We ran r2SCAN + SOC on MnTe2 (manganese ditelluride) [Pnnm] and found that its Mn orbital moment for magnetization along the b axis is 0.026 μB and its orbital magnetic moment of manganese with spins along the a axis is 0.043 μB.

When Rb2Cu2MnS4 [P42/mcm] is calculated with r2SCAN + SOC, the Mn orbital moment for magnetization along the c axis is -0.020 μB and the orbital magnetic moment of manganese with spins along the a axis is -0.003 μB.

When WMnPd6 [P4/mmm] is calculated with r2SCAN + SOC, the Mn orbital moment for magnetization along the c axis is 0.015 μB and the orbital magnetic moment of manganese with spins along the a axis is 0.015 μB.

When Hf2VMn3 [R-3m] is calculated with r2SCAN + SOC, the Hf orbital moment for magnetization along the c axis is -0.042 μB, the V orbital moment for magnetization along the c axis is -0.096 μB, the Mn orbital moment for magnetization along the c axis is -0.003 μB, the orbital magnetic moment of hafnium with spins along the a axis is -0.060 μB and the orbital magnetic moment of manganese with spins along the a axis is 0.003 μB.

We ran r2SCAN + SOC on SrMnBr4 [Cccm] and found that its Mn orbital moment for magnetization along the c axis is 0.012 μB and its orbital magnetic moment of manganese with spins along the a axis is 0.014 μB.

We ran r2SCAN + SOC on Co2NiCuN [P4/mmm] and found that its Co orbital moment for magnetization along the c axis is 0.023 μB and its orbital magnetic moment of nickel with spins along the a axis is 0.005 μB.

We ran r2SCAN + SOC on MnCoP2 [Pmc2_1] and found that its orbital magnetic moment of manganese with spins along the a axis is 0.022 μB, its orbital magnetic moment of cobalt with spins along the a axis is 0.014 μB, its Mn orbital moment for magnetization along the b axis is 0.018 μB and its Co orbital moment for magnetization along the b axis is 0.012 μB.

When Cu2FeAl [P4/mmm] is calculated with r2SCAN + SOC, the Fe orbital moment for magnetization along the c axis is 0.041 μB, the Al orbital moment for magnetization along the c axis is -0.005 μB, the orbital magnetic moment of iron with spins along the a axis is 0.045 μB and the orbital magnetic moment of aluminum with spins along the a axis is -0.001 μB.

We ran r2SCAN + SOC on FeNiRhIr [Pmm2] and found that its Ni orbital moment for magnetization along the c axis is 0.031 μB.

When BaLaMnSnO6 [Cm] is calculated with r2SCAN + SOC, the m_L(Mn) with the spin axis along [−0.16 0 1] is -0.003 μB.

We ran r2SCAN + SOC on La2Mn2Zn15 [R-3m] and found that its Mn orbital moment for magnetization along the c axis is 0.004 μB and its orbital magnetic moment of manganese with spins along the a axis is 0.002 μB.

We ran r2SCAN + SOC on Cu2TcI6 [R-3] and found that its m_L(Tc) with the spin axis along [0.28 0.02 1] is 0.087 μB, its m_L(I) with the spin axis along [0.28 0.02 1] is 0.001 μB, its m_L(Tc) with the spin axis along [1 0.77 −0.02] is 0.126 μB and its m_L(I) with the spin axis along [1 0.77 −0.02] is -0.003 μB.

When Zr2CoN [Cmcm] is calculated with r2SCAN + SOC, the m_L(Co) with the spin axis along [1 −0.05 0] is 0.047 μB and the orbital moment μ_L of Co with magnetisation parallel to [210] is 0.046 μB.

When ZrFe5Ga7 [Imm2] is calculated with r2SCAN + SOC, the Zr orbital moment for magnetization along the c axis is -0.013 μB and the orbital magnetic moment of zirconium with spins along the a axis is -0.016 μB.

When Rb2KVI6 [R-3] is calculated with r2SCAN + SOC, the I orbital moment for magnetization along the c axis is 0.007 μB and the orbital magnetic moment of iodine with spins along the a axis is 0.007 μB.

We ran r2SCAN + SOC on FeCoAs [P-62m] and found that its Fe orbital moment for magnetization along the c axis is 0.050 μB and its orbital magnetic moment of iron with spins along the a axis is 0.055 μB.